According to r2SCAN+rVV10, LiGaSiAs2Te in Cc has an elastic shear modulus of 26 GPa and a Young modulus of 67 GPa. According to r²SCAN, Ta2CuC in R-3m, rhombohedral has an elastic shear modulus of 61 GPa and a Young modulus of 166 GPa. At the r²SCAN level, RhB in P-6m2, hexagonal shows an elastic shear modulus of 66 GPa and a Young modulus of 184 GPa. According to r2SCAN+rVV10, PbPdO2 in Pccm has an elastic shear modulus of 24 GPa and a Young modulus of 67 GPa. At the r2SCAN+U level, Cu4ZnTa3O12 in R3 shows an elastic shear modulus of 84 GPa and a Young modulus of 218 GPa. According to r²SCAN, Ni2OsIr2 in C2/m has an elastic shear modulus of 162 GPa and a Young modulus of 417 GPa. At the r²SCAN level, Cu3Au3Ta2Te8 in R3m, rhombohedral shows an elastic shear modulus of 19 GPa and a Young modulus of 48 GPa. At the r2SCAN+rVV10 level, Cs2Te3 in Cmc2_1, orthorhombic shows an elastic shear modulus of 7.9 GPa and a Young modulus of 19.8 GPa.